{"compound": "RuOF3", "space_group": "Cc", "method": "HSE06", "ΔEf [eV atom⁻¹]": -1.54}
{"compound": "MgTa2Be3", "space_group": "P6_3/mmc", "method": "r²SCAN", "ρ [g/cc]": 8.73, "cohesive energy Ec [eV atom⁻¹]": 4.79, "density of states at the Fermi energy [per eV per atom]": 0.50}
{"compound": "WOsGe", "space_group": "Pnma", "method": "r²SCAN", "G [GPa]": 94, "tensile modulus [GPa]": 251}
{"compound": "BaPH", "space_group": "P21/m", "method": "HSE06", "calculated energy band gap [eV]": 1.37}
{"compound": "NiCrF6", "space_group": "R-3", "method": "r²SCAN", "largest site-resolved magnetic moment [Bohr magnetons]": 1.79, "magnetization [T]": 0.00, "min(E_non-FM) − EFM [meV per magnetic atom]": -44}
{"compound": "LaAl2Si2", "space_group": "P-3m1", "method": "r²SCAN", "magnetic moment [μ_B/atom]": 0.00}
{"compound": "BaRe2B6", "space_group": "Immm", "method": "r²SCAN", "calculated energy band gap [eV]": 0.00}
{"compound": "CsMn2AsPo", "space_group": "I4mm", "system": "transition: Néel", "method": "r2SCAN+rVV10 fit to orders", "paramagnetic Curie temperature θp by total-energy mapping of magnetic orders [K]": -1918, "magnon band width W_mag (fit to spin configurations) [meV]": 126, "spin-wave velocity (total-energy mapping) [km/s]": 35.9}